DFT results

r2SCAN meta-GGA run on LaMnC2 (space group Amm2) finished: formation energy = -0.29 eV/atom
r2SCAN meta-GGA run on orthorhombic NbMoGe (space group Pnma) finished: mean Bader charge (Nb) = 0.94 e, mean Bader charge (Mo) = 0.09 e, mean Bader charge (Ge) = -1.03 e
r2SCAN meta-GGA run on tetragonal PdPtCu (space group I4mm) finished: reflectance (450 nm) = 62 %, reflectance (550 nm) = 68 %, reflectance (633 nm) = 70 %, reflectance (650 nm) = 71 %
r²SCAN+rVV10 run on monoclinic GdNpCl6 (space group C2) finished: mean Bader basin volume (Gd) = 16.2 Å³, mean Bader basin volume (Np) = 21.0 Å³, mean Bader basin volume (Cl) = 34.3 Å³
r2SCAN meta-GGA run on trigonal Ba3Pd4Zn2In2 (space group P-3m1) finished: width of hyperbolic range = 0.00 eV, mean interband ε2 from 800 to 2500 nm = 30
r²SCAN+rVV10 shifted to the HSE06 gap run on trigonal Zr3TeBr7 (space group P3m1) finished: refractive index at 589 nm (across c) = 2.72, refractive index at 589 nm (along c) = 2.63
r2SCAN meta-GGA run on V3Co2Rh3 (space group Immm) finished: magnetisation = 0.083 T, spin polarisation at Fermi level = 41 %
r2SCAN meta-GGA run on MnPd4Al3 (space group R-3m) finished: field gradient Vzz (Mn) = 0.28 ×10²¹ V/m², field gradient's asymmetry (Mn) = 0.00, quadrupole coupling size (Mn) = 2.20 MHz, highest NQR line (Mn) = 0.661 MHz
r²SCAN+rVV10 run on orthorhombic GdThTe4 (space group Imm2), 155Gd Mössbauer spectroscopy finished: isomer shift against a source in SmPd3 (Gd) = 0.61 mm/s, quadrupole coupling (Gd) = 2.00 mm/s, field gradient Vzz (Gd) = 4.55 ×10²¹ V/m², field gradient's asymmetry (Gd) = 0.49
r2SCAN meta-GGA run on orthorhombic Y2In3 (space group Fdd2) finished: theoretical band gap = 0.00 eV
r²SCAN shifted to the HSE06 gap run on monoclinic Sr2CaF7 (space group C2/m) finished: theoretical onset above band gap = 0.04 eV, onset of direct absorption at 10 per μm = 1.61 eV, direct absorption at 589 nm = 4.0 per μm, efficiency of an ideal solar cell 0.5 μm thick by direct absorption = 29.6 %
r2SCAN meta-GGA run on orthorhombic K4EuSi3O9 (space group Ama2) finished: mean Bader charge (K) = 0.85 e, mean Bader charge (Eu) = 1.63 e, mean Bader charge (Si) = 3.30 e, mean Bader charge (O) = -1.66 e
r²SCAN+rVV10 run on Mn2Te2Se (space group R-3m) finished: plasma frequency = 3.36 eV, rms Fermi velocity = 6.19 ×10⁵ m/s, resistivity times mean free path = 28.5 ×10⁻¹⁶ Ω m², lowest plasma frequency = 2.61 eV, highest plasma frequency = 3.68 eV, resistivity times mean free path along best axis = 24.3 ×10⁻¹⁶ Ω m²
r²SCAN+rVV10 run on monoclinic AgBi2Se3Cl (space group P2_1/m) finished: gap slope with pressure = -21.9 meV/GPa, theoretical gap slope with log volume = 1.09 eV, theoretical least direct gap slope with log volume = -0.37 eV, hydrostatic bulk modulus = 49.5 GPa
r²SCAN+U run on monoclinic Co2VO3(PO4) (space group Cm) finished: mean electron effective mass = 8.90 m_e
r2SCAN meta-GGA run on rhombohedral YNi4ZnSn2 (space group R-3m) finished: resistivity times mean free path along worst axis = 20.2 ×10⁻¹⁶ Ω m²
r2SCAN meta-GGA run on LaPd4As2 (space group Cmmm) finished: mean Bader basin volume (La) = 21.1 Å³, mean Bader basin volume (Pd) = 17.8 Å³, mean Bader basin volume (As) = 18.0 Å³
r2SCAN meta-GGA run on rhombohedral V4Cr2Ga (space group R-3m) finished: reflectance (450 nm) = 55 %, reflectance (550 nm) = 55 %, reflectance (633 nm) = 54 %, reflectance (650 nm) = 53 %
r²SCAN+rVV10 run on rhombohedral Rb2K2BeP2 (space group R-3m) finished: elastic constant (C11) = 32.5 GPa, elastic constant (C12) = 12.2 GPa, elastic constant (C13) = 9.0 GPa, elastic constant (C33) = 46.2 GPa, elastic constant (C44) = 3.3 GPa, elastic constant (C14) = 1.4 GPa
r2SCAN meta-GGA run on Fe3Rh3Pd2 (space group Immm) finished: mean Bader charge (Fe) = 0.73 e, mean Bader charge (Rh) = -0.54 e, mean Bader charge (Pd) = -0.29 e
r²SCAN+rVV10 run on orthorhombic Ca2ZnSb2 (space group Ibam) finished: colour CIELAB (L*) = 71, colour CIELAB (a*) = 0.00, colour CIELAB (b*) = -2, colour CIELAB (C*) = 2
r²SCAN+rVV10 run on monoclinic TiTaTe4 (space group C2/m) finished: interband ε2 (3 eV) = 8.2, interband ε2 (5 eV) = 9.1
r²SCAN shifted to the HSE06 gap run on Na2Ti9O19 (space group C2/m) finished: refractive index at 589 nm (nearly perpendicular to the bc plane) = 2.23, refractive index at 589 nm (along b) = 2.28, refractive index at 589 nm (at 6° from c) = 2.30
r²SCAN with spin–orbit coupling run on orthorhombic CuMnSbS4 (space group Imma) finished: magnetic anisotropy constant = 0.26 MJ/m³, magnetic anisotropy energy = 0.22 meV per magnetic atom, magnetic anisotropy field = 2.0 T, magnetic hardness parameter = 1.71, bound on the energy product = 22 kJ/m³, spin magnetisation = 0.33 T
r2SCAN meta-GGA run on hexagonal AcPd3Au2 (space group P6/mmm) finished: interband ε2 (0.5 eV) = 26, interband ε2 (0.75 eV) = 27, interband ε2 (1 eV) = 25, interband ε2 (1.25 eV) = 28, interband ε2 (1.5 eV) = 25, interband ε2 (2 eV) = 21
r²SCAN+rVV10 run on monoclinic C7H6ClFO3S (space group P2_1/c) finished: quadrupole coupling size (Cl) = 72.0 MHz, highest NQR line (Cl) = 36.1 MHz, field gradient Vzz (F) = 27.5 ×10²¹ V/m², field gradient's asymmetry (F) = 0.18
r2SCAN meta-GGA run on trigonal HfZr2C3 (space group P-3m1) finished: states at the Fermi level = 0.13 per eV per atom
HSE06 hybrid DFT run on rhombohedral UNpCl6 (space group R-3) finished: sizes of the largest moments within atomic spheres (Np) = 3.71 μB, sizes of the largest moments within atomic spheres (U) = 2.73 μB
r²SCAN shifted to the HSE06 gap run on beta-NaSn finished: theoretical onset above band gap = 0.25 eV, onset of direct absorption at 10 per μm = 1.28 eV, direct absorption at 589 nm = 88 per μm, efficiency of an ideal solar cell 0.5 μm thick by direct absorption = 20.7 %
r2SCAN meta-GGA run on HfZrCu2Si4 (space group P4mm) finished: interband ε2 (0.5 eV) = 32, interband ε2 (0.75 eV) = 22, interband ε2 (1 eV) = 23, interband ε2 (1.25 eV) = 22, interband ε2 (1.5 eV) = 26, interband ε2 (2 eV) = 22
r2SCAN meta-GGA run on rhombohedral Ta2Mo3 (space group R-3m) finished: absorption of a small sphere in water (400 to 700 nm) = 9.9 μm²/μm³, absorption of a small sphere in water (700 to 1350 nm) = 3.8 μm²/μm³
r²SCAN+rVV10 run on Ta2IrTe6 (space group C2/m) (remark: metallic, and in good metals electrons carry most of the heat) finished: bulk over shear modulus = 2.02, longitudinal sound speed = 2.89 km/s, transverse sound speed = 1.58 km/s, mean sound speed = 1.76 km/s, Debye temperature = 175 K, minimum lattice thermal conductivity = 0.38 W/(m K)